DFT results

At the HSE06 level, TiSnO<sub>4</sub> (P-42<sub>1</sub>m, #113) shows a calculated smallest direct gap of 3.53 eV, a calculated band gap including spin-orbit coupling of 3.53 eV, a D<sub>calc</sub> of 5.72 g/cm³ and an energy relative to competing phases of 52 meV/atom.

At the HSE06 level, Cu<sub>2</sub>GaAlSe<sub>4</sub> (I-4, #82) shows a calculated smallest direct gap of 1.79 eV, a D<sub>calc</sub> of 5.08 g/cm³ and an energy relative to competing phases of 1 meV/atom.

At the HSE06 level, Zn<sub>2</sub>Si<sub>2</sub>AsP<sub>3</sub> (C2, #5) shows a calculated smallest direct gap of 1.88 eV.

In experiments on Mn(IO3)2 (hexagonal), the density is 4.9 g/cm³ (298 K). At the HSE06 level, manganese(II) iodate (Mn(IO<sub>3</sub>)<sub>2</sub>) (P2<sub>1</sub>, #4) shows a calculated smallest direct gap of 3.85 eV, a D<sub>calc</sub> of 4.63 g/cm³ and an energy relative to competing phases of -20 meV/atom.

According to HSE06, wurtzite-derived orthorhombic zinc tin nitride (Pna2<sub>1</sub>, #33) has a calculated smallest direct gap of 1.34 eV.

At the HSE06 level, PbCrO(BO<sub>3</sub>) (Pnma, #62) shows a calculated smallest direct gap of 3.39 eV and a calculated band gap including spin-orbit coupling of 3.18 eV.

According to HSE06, β-sodium aluminate has a calculated smallest direct gap of 5.81 eV.

According to HSE06, cesium tetraperoxotungstate (Cs<sub>2</sub>W(O<sub>2</sub>)<sub>4</sub>) (P2<sub>1</sub>/c, #14) has a calculated smallest direct gap of 4.25 eV.